Calculated properties

| Formula | Symmetry | Method | Remark | net spin moment [μB per atom] | experiment |
|---|---|---|---|---|---|
| Co4SiSb2 | P63/mmc | r2SCAN meta-GGA | - | 0.0 | - |
| monoclinic La$_2$TeO$_6$ | P2$_1$ | r2SCAN meta-GGA | - | 0.0 | - |
| TiGe2F8 | P21/c | r2SCAN+rVV10 | - | 0.0 | - |
| triclinic Cr$_{15}$BiAcSr$_{15}$O$_{64}$ | P1 | r2SCAN meta-GGA | - | 0.0 | - |
| orthorhombic Au$_4$Pt$_3$IrZr$_4$ | Amm2 | DFT-LDA | - | 0.0 | - |
| monoclinic WLuO$_5$ | C2/c | r2SCAN+U | the magnetic order is undecided | 0.1 | - |
| hexagonal Ag$_2$Ba | P6/mmm | DFT-LDA | - | 0.0 | - |
| trigonal BiGeTe$_2$ | P$\bar{3}$m1 | r2SCAN+rVV10 | - | 0.0 | - |
| orthorhombic Mn$_5$Ge$_2$ | Ibam | r2SCAN meta-GGA | - | 0.3 | Mn5Ge2 (κ, low-temperature phase): saturation moment per atom = 0.14 μB (100 K, N-type ferrimagnet, compensation point 395 K) |
| triclinic GaCu$_5$Si$_2$Se$_8$ | P1 | r2SCANh | - | 0.0 | - |
| Y7Co6Al5 | Pmc21 | r2SCAN meta-GGA | - | 0.0 | - |
| monoclinic HoNaGe$_2$Te$_4$ | P2$_1$/m | r2SCAN+rVV10 | 4f moments left out | 0.0 | - |
| triclinic V$_3$Pb$_3$SrTlO$_{12}$ | P$\bar{1}$ | r2SCAN meta-GGA | - | 0.0 | - |
| monoclinic Ir$_{11}$La$_4$ | C2/m | r2SCAN meta-GGA | - | 0.0 | - |
| monoclinic Cu$_7$V$_6$Li | C2/m | r2SCAN meta-GGA | - | 0.0 | - |
| hexagonal InCaPTe | P6$_3$mc | r2SCAN+rVV10 | - | 0.0 | - |
| PtIn | Pm-3m | r2SCAN meta-GGA | - | 0.0 | - |
| rhombohedral In$_{14}$Ni$_{12}$RbCs | R3m | r2SCAN+rVV10 | - | 0.0 | - |
| rhombohedral Sc$_2$CuKS$_4$ | R3m | r2SCAN+rVV10 | - | 0.0 | - |
| tetragonal Be$_3$HgTe$_4$ | P$\bar{4}$m2 | r2SCAN+rVV10 | - | 0.0 | - |
| ZnAu2O4 | I41/amd | HSE06+D3 | - | 0.0 | - |
| tetragonal Ir$_4$ThCsGe$_4$ | P4/mmm | r2SCAN meta-GGA | the magnetic order is undecided | 0.1 | - |
| hexagonal WCa$_3$Rb$_4$O$_8$ | P6$_3$/mmc | r2SCAN+rVV10 | - | 0.0 | - |
| Li2V7S8 | P-3m1 | r2SCAN meta-GGA | - | 0.0 | - |